Calculated properties

Q: What does r²SCAN+rVV10 on rev-vdW-DF2 geometries give for an ordered monolayer of the sulfonic acid C18H38O3S (R-SO3H → RSO3* + ½ H2, R = octadecyl) on bare Cu(111) (5.21 molecules per nm², 2 per cell) (remark: this kind of calculation missed its lab check; such changes were mostly too negative)?
A: The work function shift relative to the uncoated surface is -0.59 eV.